Ba5CrN5 (space group C2/m), Si substituting for N (site 1 of 3), 1 in 20; HSE06; theoretical E_LUMO − E_HOMO: 0.000 eV
Ge2 O7 Sr1 Zr1 (space group C2, #5), Ga_Ge defect, site fraction 1/6; LC-ωPBE; theoretical E_LUMO − E_HOMO: 8.017 eV; net μ_spin per cell: 1 μB; highest spin magnetic moment among all atomic sites: 0.816 μB
Pt3 S3 Se5 Zr1 (space group Pm, #6), P_S defect (next to 2 Pt and 1 Zr), site fraction 1/6; SOGGA11; theoretical E_LUMO − E_HOMO: 0.000 eV
Br1 Pb8 S9 Se2 Sn4 (space group Cm, #8), widely separated impurity pair; rVV10; theoretical E_LUMO − E_HOMO: 0.000 eV
CuSiO3 (space group Pmma); DD-r2SCANH (remark: not the ground state); theoretical E_LUMO − E_HOMO: 5.450 eV; highest spin magnetic moment among all atomic sites: 0.783 μB
chalcopyrite In₀.₅Ga₀.₅Sb, Si_In defect, site fraction 1/8; HSE06; theoretical E_LUMO − E_HOMO: 0.000 eV
ordered InSe₀.₇₅S₀.₂₅ (space group P3̄m1, #164); rVV10; theoretical E_LUMO − E_HOMO: 0.083 eV
ordered Sn₀.₀₆₂₅Ge₀.₁₂₅Si₀.₈₁₂₅ (space group P4̄2m, #111), neutral V_Ge defect (site 2 of 2), supercell of 32 atoms; HSE06; theoretical E_LUMO − E_HOMO: 0.000 eV
ilmenite-type zinc metagermanate, Re_Zn defect, site fraction 1/8; r2SCAN; theoretical E_LUMO − E_HOMO: 0.000 eV
iron(IV) chloride (space group Cmmm, #65), neutral V_Cl defect (2-fold site), supercell of 40 atoms; HISS; theoretical E_LUMO − E_HOMO: 0.239 eV; net μ_spin per cell: 1 μB; highest spin magnetic moment among all atomic sites: 4.063 μB
Sr5Sn3 (space group Fmmm), neutral Sn interstitial, 32-atom cell; r2SCAN+D3(BJ); theoretical E_LUMO − E_HOMO: 0.000 eV
MgV2P2O10 (space group C2/m); HSEsol; theoretical E_LUMO − E_HOMO: 3.551 eV; highest spin magnetic moment among all atomic sites: 0.773 μB